Computed values

crystal, space group, method, result
Sn₃InNb₁₀Ta₂, Pmmm, r2SCAN, N(EF) with SOC 1.30 per eV per atom
AuCuRhY, Pmmm, r2SCAN, interband part of Im ε(ω) at a photon energy of 3 eV 18; interband part of Im ε(ω) at a photon energy of 5 eV 5.1
Mg5Pd6Sb, Cmmm, r2SCAN, DOS(EF) 0.36 per eV per atom
CoPb₂TeO₆, P1̄, r2SCAN+U, incompressibility 138 GPa
Sn₈IrCa₂, P4/mmm, r2SCAN, calculated band gap with SOC 0.00 eV
AgCu₂Pd₂Y, Imm2, r2SCAN, atomic volume 16.2 A^3/atom
Zn₁₆PtSc₂, R3m, r2SCAN, per-atom electron population of the occupied Sc(3d) states 2.3; DOS-weighted average of E − EF over occupied Sc 3d states -1.58 eV; per-atom electron population of the occupied Pt(5d) states 9.3; DOS-weighted average of E − EF over occupied Pt 5d states -3.43 eV; per-atom electron population of the occupied Zn(3d) states 10; DOS-weighted average of E − EF over occupied Zn 3d states -7.78 eV
ZnPtMn, P6̄2m, r2SCAN, Zn quadrupolar coupling magnitude 14.8 MHz; Zn NQR frequency ν_NQR (highest line) 4.09 MHz